Computed values

scandium gold germanide (ScAuGe) (Pnma, #62) by r²SCAN -> ε_2^inter(3 eV) 18, ε_2^inter(5 eV) 8.9
Er5Sb3 (Pnma) by r²SCAN+rVV10 -> ε_2^inter(0.5 eV) 57, ε_2^inter(0.75 eV) 32, ε_2^inter(1 eV) 21, ε_2^inter(1.25 eV) 19, ε_2^inter(1.5 eV) 18, ε_2^inter(2 eV) 11
iron nickel silicide (Fe2NiSi) (I4/mmm, #139) by r²SCAN -> ε_2^inter(0.5 eV) 24, ε_2^inter(0.75 eV) 30, ε_2^inter(1 eV) 29, ε_2^inter(1.25 eV) 31, ε_2^inter(1.5 eV) 28, ε_2^inter(2 eV) 21
TbB6 (Pm-3m) by r²SCAN -> ε_2^inter(0.5 eV) 7.1, ε_2^inter(0.75 eV) 2.0, ε_2^inter(1 eV) 0.82, ε_2^inter(1.25 eV) 0.47, ε_2^inter(1.5 eV) 0.46, ε_2^inter(2 eV) 0.49
calcium chromium hydride (Ca2CrH6) (Fm-3m, #225) by r²SCAN -> ε_2^inter(3 eV) 1.3, ε_2^inter(5 eV) 2.7
Zr2Cu5Al intermetallic (Pbam, #55) by r²SCAN -> ε_2^inter(0.5 eV) 58, ε_2^inter(0.75 eV) 41, ε_2^inter(1 eV) 31, ε_2^inter(1.25 eV) 28, ε_2^inter(1.5 eV) 27, ε_2^inter(2 eV) 22
yttrium rhodium silicide (Y2Rh12Si7) (P-3, #147) by r²SCAN -> ε_2^inter(0.5 eV) 53, ε_2^inter(0.75 eV) 50, ε_2^inter(1 eV) 49, ε_2^inter(1.25 eV) 38, ε_2^inter(1.5 eV) 33, ε_2^inter(2 eV) 23
barium aluminum germanide (BaAlGe) (P63/mmc, #194) by r²SCAN -> ε_2^inter(0.5 eV) 1.3, ε_2^inter(0.75 eV) 1.8, ε_2^inter(1 eV) 15, ε_2^inter(1.25 eV) 9.0, ε_2^inter(1.5 eV) 5.9, ε_2^inter(2 eV) 14